PBE run on cubic ZrNi4Ir in F-43m finished: magnetic moment = 0.20 μB/atom
r²SCAN run on triclinic SrAl2GeO6 in P-1 finished: magnetic moment = 0.00 μB/atom
r²SCAN run on rhombohedral Mg3V2O8 in R-3m finished: magnetic moment = 0.00 μB/atom
r2SCAN+rVV10 run on trigonal CaCd2Sb2 in P-3m1 finished: magnetic moment = 0.00 μB/atom
r²SCAN run on monoclinic NaInW2O8 in P2/c finished: magnetic moment = 0.00 μB/atom
r2SCAN+rVV10 run on rhombohedral Rb5TeCl3 in R3m finished: magnetic moment = 0.00 μB/atom
vdW-DF3-opt2 run on tetragonal HgAl2Te4 in I-4 finished: magnetic moment = 0.00 μB/atom
r²SCAN run on orthorhombic Hf5Ge3Si in Pnma finished: magnetic moment = 0.00 μB/atom
r²SCAN run on Ra3ClF5 in R3m finished: magnetic moment = 0.00 μB/atom
r2SCAN+rVV10 run on BaGe2 in P6/mmm finished: magnetic moment = 0.00 μB/atom
r²SCAN run on tetragonal ZrPd2 in I4/mmm finished: magnetic moment = 0.00 μB/atom
r²SCAN run on tetragonal LaTi2Rh2 in P4/nmm finished: magnetic moment = 0.00 μB/atom
r2SCAN+rVV10 run on trigonal Pd2Ag7 in P-31m finished: magnetic moment = 0.00 μB/atom
r²SCAN run on Pd4Tl in I4/m finished: magnetic moment = 0.00 μB/atom
r²SCAN run on tetragonal Ta2Os in I4/mmm finished: magnetic moment = 0.00 μB/atom
r²SCAN run on orthorhombic CaSc3Ge4 in Pmm2 finished: magnetic moment = 0.00 μB/atom
r²SCAN run on Ru2VSb in Fm-3m finished: magnetic moment = 0.00 μB/atom
r²SCAN run on rhombohedral ErNi3Al9 in R32 (remark: 4f moments left out) finished: magnetic moment = 0.00 μB/atom
r2SCAN+rVV10 run on tetragonal Pd5GeTe2 in I4/mmm finished: magnetic moment = 0.00 μB/atom
r2SCAN+rVV10 run on rhombohedral Te3I in R-3m finished: magnetic moment = 0.00 μB/atom
r2SCAN+rVV10 run on tetragonal RbLiSe in P4/nmm finished: magnetic moment = 0.00 μB/atom
HSE06+D3 run on orthorhombic IrPTe in Pbca finished: magnetic moment = 0.00 μB/atom
r²SCAN run on AlSiS3 in R-3 finished: magnetic moment = 0.00 μB/atom
r2SCAN+rVV10 run on hexagonal CaAuP in P6_3/mmc finished: magnetic moment = 0.00 μB/atom
r²SCAN run on orthorhombic Ba3Au2Al2 in Immm finished: magnetic moment = 0.00 μB/atom
r2SCAN+rVV10 run on orthorhombic YAgSe2 in Pnma finished: magnetic moment = 0.00 μB/atom
HSE06+D3 run on tetragonal NaN3 in P4/mbm finished: magnetic moment = 0.00 μB/atom
r²SCAN run on Pd2In3Sn in C2/m finished: magnetic moment = 0.00 μB/atom
r²SCAN run on Na3Si5B3O16 in P63 finished: magnetic moment = 0.00 μB/atom
r2SCAN+rVV10 run on triclinic YSbF8 in P-1 finished: magnetic moment = 0.00 μB/atom
r²SCAN run on tetragonal Mg3Rh8Tl4Sn3 in P4/mmm finished: magnetic moment = 0.00 μB/atom
r2SCAN+rVV10 run on hexagonal Mg4TeS3 in P-6m2 finished: magnetic moment = 0.00 μB/atom